{"compound": "CaNiHf2O7", "space_group": "Cmcm", "method": "r2SCAN+rVV10", "net moment [μB per atom]": 0.0}
{"compound": "Tb6Zr6N11", "space_group": "P-31m", "method": "r2SCAN", "remark": "4f moments left out", "net moment [μB per atom]": 0.0}
{"compound": "CsIr2O6", "space_group": "Fd-3m", "method": "r2SCAN", "remark": "the magnetic order is undecided", "net moment [μB per atom]": 0.0}
{"compound": "BeAl2SeS3", "space_group": "Pnma", "method": "HSE06+D3", "net moment [μB per atom]": 0.0}
{"compound": "BaNb2O6", "space_group": "Pbcn", "method": "HSE06", "net moment [μB per atom]": 0.0}
{"compound": "BiSi4N7", "space_group": "F-43m", "method": "r2SCAN", "net moment [μB per atom]": 0.0}
{"compound": "PdTi16V7O40", "space_group": "P-1", "method": "r2SCAN+U", "remark": "the magnetic order is undecided", "net moment [μB per atom]": 0.0}
{"compound": "Ag20Bi3RuF32", "space_group": "I-4", "method": "r2SCAN", "remark": "the magnetic order is undecided", "net moment [μB per atom]": 0.1}
{"compound": "CaTi4Ge3O12", "space_group": "R-3", "method": "r2SCAN", "net moment [μB per atom]": 0.0}
{"compound": "Sn5Se9", "space_group": "R-3m", "method": "r2SCAN+rVV10", "net moment [μB per atom]": 0.0}
{"compound": "ZrMoCo2Si2", "space_group": "Pmn2_1", "method": "r2SCAN+rVV10", "net moment [μB per atom]": 0.0}
{"compound": "Ba2CuScO3Te", "space_group": "P4/nmm", "method": "r2SCAN+rVV10", "net moment [μB per atom]": 0.0}
{"compound": "Ta4Ni3Os3Rh2", "space_group": "Pm", "method": "r2SCAN", "net moment [μB per atom]": 0.0}
{"compound": "MgPd5Te4", "space_group": "C2", "method": "PBEsol", "net moment [μB per atom]": 0.0}
{"compound": "FeGa2S4", "space_group": "I-4", "method": "r2SCAN", "net moment [μB per atom]": 0.0}
{"compound": "PaCo2Si2", "space_group": "I4/mmm", "method": "r2SCAN", "net moment [μB per atom]": 0.2}
{"compound": "ScTa3C4", "space_group": "R-3m", "method": "PBEsol", "net moment [μB per atom]": 0.0}
{"compound": "PbZrO4", "space_group": "Cmmm", "method": "r2SCAN", "net moment [μB per atom]": 0.0}
{"compound": "Fe18CoGa4Te4", "space_group": "P4/mmm", "method": "r2SCAN", "net moment [μB per atom]": 1.9}
{"compound": "Nb11WB12", "space_group": "Imm2", "method": "r2SCAN", "net moment [μB per atom]": 0.0}
{"compound": "Rb2LiLaH6", "space_group": "Fm-3m", "method": "r2SCAN", "net moment [μB per atom]": 0.0}
{"compound": "Ta2W6CoAl", "space_group": "Pmma", "method": "r2SCAN", "net moment [μB per atom]": 0.0}
{"compound": "Ba2Th2ScSb3S2", "space_group": "I4/mmm", "method": "r2SCAN+rVV10", "net moment [μB per atom]": 0.0}
{"compound": "La2NiO4", "space_group": "P4_2/ncm", "method": "r2SCAN+U", "net moment [μB per atom]": 0.0}
{"compound": "Hf5In2B8", "space_group": "P-6m2", "method": "r2SCAN", "net moment [μB per atom]": 0.0}
{"compound": "WB6O12", "space_group": "R-3", "method": "PBEsol", "net moment [μB per atom]": 0.0}
{"compound": "HgMo4S8", "space_group": "Cmc2_1", "method": "r2SCAN", "net moment [μB per atom]": 0.0}
{"compound": "Sr8O7(O2)", "space_group": "R-3m", "method": "r2SCAN", "net moment [μB per atom]": 0.0}
{"compound": "CuMoO4", "space_group": "P4_2/m", "method": "r2SCAN+U", "net moment [μB per atom]": 0.0}
{"compound": "Li6O2Te", "space_group": "P-31m", "method": "HSE06", "net moment [μB per atom]": 0.0}
{"compound": "KTi17Ta3C14O10", "space_group": "P-3m1", "method": "r2SCAN", "net moment [μB per atom]": 0.0}
{"compound": "IrBi2", "space_group": "Pa-3", "method": "r2SCAN", "net moment [μB per atom]": 0.0}